Simulation summary

At the LAK on r2SCAN geometries level, a Ga atom (bonded to 5 O; 3.97 Å from the defect) at interstitial H (charge -1; as a hydroxyl; nearest metals Zn at 2.4 Å, Ga at 2.5 Å, In at 2.6 Å, Zn at 2.7 Å and Zn at 2.7 Å) in amorphous oxide with a metal composition of In:Ga:Zn = 1:4:1 (remark: such values missed their lab check; a learned potential made the glass; it may ionize in a larger cell; metals trap two of the electrons, and in HSE06 such forms are almost never as stable as charge +1) shows a ⁷¹Ga quadrupole coupling constant (C_Q) of -7.4 MHz.

According to HSE06 on r2SCAN geometries, a Ga atom (with a share of the trapped electrons; neighbours O at 1.88, 1.91 and 1.93 Å; nearest metal In at 2.63 Å; 2.63 Å from the defect) at interstitial H (charge -1; as a hydroxyl; nearest metals Ga at 2.5 Å, Ga at 2.5 Å, Ga at 2.6 Å, Ga at 2.6 Å and Ga at 2.9 Å) in amorphous In-Ga-O with In:Ga = 1:5 (remark: such values missed their lab check; a learned potential made the glass; metals trap two of the electrons, and in HSE06 such forms are almost never as stable as charge +1; includes a lasting rearrangement of the glass) has a ⁷¹Ga quadrupole coupling constant (C_Q) of -31.3 MHz and an electric field gradient asymmetry parameter of 0.29.

At the HSE06 on r2SCAN geometries level, a Ga atom (neighbours O at 1.93, 1.97, 1.98, 2.02 and 2.19 Å; H at 1.67 Å; nearest metal Ga at 2.81 Å; 1.67 Å from the defect) at interstitial H (charge -1; as H on metal; nearest metals Ga at 1.7 Å, Zn at 1.8 Å, Ga at 2.2 Å, Zn at 3.0 Å and Ga at 3.1 Å) in amorphous Ga-Zn-O with Ga:Zn = 2:1 (remark: such values missed their lab check; a learned potential made the glass; usually not the lowest form at this charge) shows a ⁷¹Ga quadrupole coupling constant (C_Q) of 14.3 MHz and an electric field gradient asymmetry parameter of 0.41.

According to HSE06 on r2SCAN geometries, a Ga atom (bonded to 4 O; 3.26 Å from the defect) at an O vacancy with two H 2.1 and 4.1 Å away (charge +2; as one H on metal and a hydroxyl; the missing O was bonded to 1 In and 2 Ga; the metals nearest to the vacant site are Ga at 2.4 Å, In at 2.5 Å, Ga at 2.6 Å, In at 3.2 Å and In at 3.3 Å) in amorphous oxide with a metal composition of In:Ga:Zn = 3:2:1 (remark: such values missed their lab check; a learned potential made the glass) has a ⁷¹Ga quadrupole coupling constant (C_Q) of -16.6 MHz.

According to r²SCAN, a Ga atom (bonded to 5 O; 3.86 Å from the defect) at an O vacancy (charge 0; the missing O was bonded to 1 Ga and 3 Zn; nearest metals Zn at 1.4 Å, Zn at 1.8 Å, Zn at 2.1 Å, Ga at 2.2 Å and Ga at 3.5 Å) in amorphous Ga-Zn oxide (Ga:Zn = 1:1) (remark: such values missed their lab check; a learned potential made the glass) has a ⁷¹Ga quadrupole coupling constant (C_Q) of -22.0 MHz and an electric field gradient asymmetry parameter of 0.77.

At the r2SCAN with semicore states level, a Ga atom (bonded to 4 O at 1.84 to 1.90 Å) in non-crystalline Ga2O3 (defect-free, quenched sample 6) (remark: such values missed their lab check; a learned potential made the glass) shows a ⁷¹Ga quadrupole coupling constant (C_Q) of -20.0 MHz.

According to LAK on r2SCAN geometries, a Ga atom (bonded to 4 O at 1.82 to 1.87 Å) (the lower in coupling of 2 such) in amorphous oxide with a metal composition of In:Ga:Zn = 1:2:1 (defect-free, quenched sample 7) (remark: such values missed their lab check; a learned potential made the glass) has a ⁷¹Ga quadrupole coupling constant (C_Q) of 9.9 MHz.

According to LAK on r2SCAN geometries, a Ga atom (with a share of the trapped electrons; neighbours O at 1.87, 1.99 and 2.01 Å; nearest metal Ga at 2.53 Å; 1.18 Å from the defect) at an O vacancy with one H 2.0 Å away (charge -1; as H on metal; the missing O was bonded to 3 Ga; the metals nearest to the vacant site are Ga at 1.2 Å, Ga at 1.5 Å, Ga at 2.9 Å, Ga at 3.3 Å and Ga at 3.5 Å) in amorphous Ga-Zn-O with Ga:Zn = 5:1 (remark: such values missed their lab check; a learned potential made the glass; metals trap two of the electrons; includes a lasting rearrangement of the glass) has a ⁷¹Ga quadrupole coupling constant (C_Q) of 30.2 MHz and an electric field gradient asymmetry parameter of 0.82.

According to r2SCAN with semicore states, a Ga atom (bonded to 4 O at 1.80 to 1.90 Å) in amorphous oxide with a metal composition of In:Ga:Zn = 2:1:1 (defect-free, quenched sample 8) (remark: such values missed their lab check; a learned potential made the glass) has a ⁷¹Ga quadrupole coupling constant (C_Q) of 24.7 MHz.

According to LAK on r2SCAN geometries, a Ga atom (bonded to 4 O; 3.49 Å from the defect) at an O vacancy (charge 0; the missing O was bonded to 1 In and 2 Ga; nearest metals Ga at 1.7 Å, Ga at 1.8 Å, In at 2.6 Å, In at 3.2 Å and Zn at 3.5 Å) in amorphous In-Ga-Zn oxide (In:Ga:Zn = 2:3:1) (remark: such values missed their lab check; a learned potential made the glass) has a ⁷¹Ga quadrupole coupling constant (C_Q) of 27.2 MHz.

According to LAK on r2SCAN geometries, a Ga atom (bonded to 4 O; 3.63 Å from the defect) at an O vacancy (charge 0; the missing O was bonded to 2 Ga; nearest metals Ga at 1.6 Å, Ga at 1.7 Å, Ga at 2.6 Å, In at 3.3 Å and In at 3.5 Å) in amorphous In-Ga-O with In:Ga = 1:2 (remark: such values missed their lab check; a learned potential made the glass) has a ⁷¹Ga quadrupole coupling constant (C_Q) of 20.6 MHz.

According to r²SCAN, a Ga atom (bonded to 4 O; 3.59 Å from the defect) at interstitial H (charge -1; as H on metal; nearest metals Zn at 1.7 Å, In at 2.0 Å, In at 2.8 Å, Zn at 3.1 Å and Ga at 3.4 Å) in amorphous oxide with a metal composition of In:Ga:Zn = 1:1:2 (remark: such values missed their lab check; a learned potential made the glass; usually not the lowest form at this charge) has a ⁷¹Ga quadrupole coupling constant (C_Q) of -17.8 MHz and an electric field gradient asymmetry parameter of 0.58.

At the r²SCAN level, a Ga atom (bonded to 4 O and 1 H; to 5 O without the defect; 2.07 Å from the defect) at an O vacancy holding one H (charge +1; as H on metal; the missing O was bonded to 2 In and 2 Ga; nearest metals Ga at 2.1 Å, In at 2.2 Å, Ga at 2.4 Å, In at 2.9 Å and In at 3.4 Å) in amorphous In-Ga-O with In:Ga = 1:1 (remark: such values missed their lab check; a learned potential made the glass; the structure isn't a minimum in HSE06) shows a ⁷¹Ga quadrupole coupling constant (C_Q) of 17.4 MHz and an electric field gradient asymmetry parameter of 0.38.

According to r²SCAN, a Ga atom (bonded to 4 O; 3.88 Å from the defect) at interstitial H (charge -1; as a hydroxyl; nearest metals Zn at 2.4 Å, Zn at 2.4 Å, Ga at 2.6 Å, In at 2.7 Å and Ga at 3.0 Å) in amorphous oxide with a metal composition of In:Ga:Zn = 1:3:6 (remark: such values missed their lab check; a learned potential made the glass; metals trap two of the electrons, and in HSE06 such forms are almost never as stable as charge +1; includes a lasting rearrangement of the glass) has a ⁷¹Ga quadrupole coupling constant (C_Q) of 13.2 MHz and an electric field gradient asymmetry parameter of 0.25.

At the r2SCAN with semicore states level, a Ga atom (bonded to 4 O at 1.82 to 1.92 Å) (the higher in coupling of 2 such) in amorphous Ga-Zn-O with Ga:Zn = 1:2 (defect-free, quenched sample 6) (remark: such values missed their lab check; a learned potential made the glass) shows a ⁷¹Ga quadrupole coupling constant (C_Q) of 16.6 MHz.

According to LAK on r2SCAN geometries, a Ga atom (bonded to 4 O; 2.84 Å from the defect) at an O vacancy holding one H (charge +1; as H on metal; the missing O was bonded to 2 Ga and 1 Zn; nearest metals Ga at 1.8 Å, Zn at 2.0 Å, Ga at 2.8 Å, Zn at 3.3 Å and Ga at 3.5 Å) in amorphous oxide with a metal composition of In:Ga:Zn = 1:3:2 (remark: such values missed their lab check; a learned potential made the glass; includes a lasting rearrangement of the glass) has a ⁷¹Ga quadrupole coupling constant (C_Q) of 22.6 MHz.

At the r2SCAN with semicore states level, a Ga atom (bonded to 4 O at 1.80 to 1.90 Å) in amorphous Ga-Zn oxide (Ga:Zn = 1:5) (defect-free, quenched sample 6) (remark: such values missed their lab check; a learned potential made the glass) shows a ⁷¹Ga quadrupole coupling constant (C_Q) of 19.8 MHz.

According to LAK on r2SCAN geometries, a Ga atom (bonded to 4 O at 1.86 to 1.90 Å) in amorphous In-Ga-Zn oxide (In:Ga:Zn = 5:1:3) (defect-free, quenched sample 6) (remark: such values missed their lab check; a learned potential made the glass) has a ⁷¹Ga quadrupole coupling constant (C_Q) of 18.8 MHz.

At the LAK on r2SCAN geometries level, a Ga atom (bonded to 4 O at 1.84 to 1.89 Å) in amorphous oxide with a metal composition of In:Ga:Zn = 2:1:3 (defect-free, quenched sample 4) (remark: such values missed their lab check; a learned potential made the glass) shows a ⁷¹Ga quadrupole coupling constant (C_Q) of -16.6 MHz.

According to LAK on r2SCAN geometries, a Ga atom (bonded to 4 O; 3.72 Å from the defect) at an O vacancy holding one H (charge -1; as H on metal; the missing O was bonded to 1 Ga and 2 Zn; nearest metals Ga at 1.6 Å, Zn at 1.7 Å, Zn at 2.3 Å, Zn at 3.1 Å and Zn at 3.2 Å) in amorphous oxide with a metal composition of In:Ga:Zn = 1:1:4 (remark: such values missed their lab check; a learned potential made the glass; metals trap two of the electrons, and in HSE06 such forms are almost never as stable as charge +1) has a ⁷¹Ga quadrupole coupling constant (C_Q) of 11.5 MHz.